Computed values

r2SCAN+D3(BJ) gives TiNbSi4 [#12] an average DOS within approximately ±0.4 eV of the Fermi level of 0.374 states/eV per atom.

BEEF-vdW predicts that Sb_Po in Ra2CuPoO6 [#225] (1 in 4) has an average DOS within approximately ±0.4 eV of the Fermi level of 0.461 states/eV per atom.

HISS predicts that F substituting for O (4-fold site) in MgCu2O3 [Pmmn] (1 in 24) (remark: doubtful: the cell isn't fully relaxed) has an average DOS within approximately ±0.4 eV of the Fermi level of 0.202 states/eV per atom.

HISS gives neutral H_i in Ca2RhN2 [#139] (25-atom cell) (remark: doubtful: the cells may be in different spin or electronic states, so their differences needn't come from the stated change) an average DOS within approximately ±0.4 eV of the Fermi level of 0.324 states/eV per atom.